Computed values

In4C6Te5 [P-3m1] was studied in r2SCAN+rVV10, where its total magnetic moment per atom equals 0.00 Bohr magnetons per atom.